DFT results

Calculations on hafnium tantalum niobium boride (HfTaNb4B8) in C2/m (biaxially strained by +2.25% in the (001) plane) with r2SCAN meta-GGA yield a V/N of 11.0 Å3/atom.
Calculations on TiNb5Co4Ni2 in Imm2 with DFT (PBEsol) yield a V/N of 13.5 Å3/atom.
Calculations on Sr2AuO2I in R-3m with AM05 (remark: doubtful: it includes the strain energy of another functional's geometry) yield a formation energy per atom of -1.88 eV atom⁻¹.
Calculations on palladium platinum silicide (PdPtSi) in P4/nmm with RPA@r2SCAN yield a formation energy per atom of -0.62 eV atom⁻¹.
With WC, we obtain for calcium cobalt oxide (Ca2CoO3) in Immm (keeping the Ca2MnO3 lattice) a magnetic moment of 0.00 μB per atom.
With optB88-vdW, we obtain for WNi2Si3 in Pmc21 (+0.75% biaxial strain in the (100) plane) an average DOS within approximately ±0.4 eV of the Fermi level of 0.267 states/eV per atom.
With r2SCAN+rVV10, we obtain for hafnium tantalum nitride (Hf3TaN) in Pm-3m a formation energy per atom of -0.84 eV atom⁻¹.
Calculations on samarium oxide (SmO2) in C2/m with DFT (PBEsol) yield a crystallographic density D_x of 7.505 g/cc, a mean NN distance of 2.024 Å, a lattice constant a of 6.500 Å, a lattice parameter b of 3.953 Å, a unit cell dimension c of 6.342 Å and a β angle of the conventional unit cell of 97.95 °.
With ωB97X, we obtain for Hg4SSe2Te in P-4m2 (keeping the Cd4SSe2Te lattice) a computed minimum direct energy gap of 4.084 eV.
Calculations on fluorite CaF2 with TASK yield a CBM effective mass of 2.22 mₑ.
Calculations on cadmium mercury magnesium telluride (Cd2HgMgTe4) in Cm with DFT-LDA yield a V/N of 33.2 Å3/atom.
Calculations on K2HfHF5 in Amm2 (at 4 GPa) with HSE06 hybrid DFT yield a lattice constant a of 3.310 Å, a lattice parameter b of 10.89 Å, a unit cell dimension c of 6.349 Å, a crystallographic density D_x of 5.117 g/cc, a mean NN distance of 2.192 Å and a shortest F nearest-neighbour distance of 2.055 Å.